1. monoclinic Mg₂Cd₂SSe₃ (#8): HSE06 hybrid DFT volume per atom 26.7 Å3/atom